DFT (PBEsol) predicts that monoclinic Au₃Zn₈ (C2/m) has an a of 8.702 Å, a unit-cell edge length b of 3.841 Å, a c-axis lattice parameter of 9.918 Å, a crystal density of 11.52 g/cm3, a nearest-neighbor distance averaged over all atoms of 2.700 Å and a lattice angle β of the conventional cell of 104.4 °.
DFT-LDA gives Sr2Ca2Sb2Se (I4/mmm) a V/N of 32.5 Å³/atom.
vdW-DF-C09 predicts that orthorhombic BaLa₂O₄ (Cmcm) (+0.75% uniaxial strain along [100]) has a directionally averaged hole effective mass (harmonic mean) of 1.732 m_0.
DFT (r2SCAN) predicts that orthorhombic InB₃N₄ (Amm2) (+1.5% biaxial strain in the (010) plane, other dimensions held) has a calculated minimum direct band gap of 0.942 eV.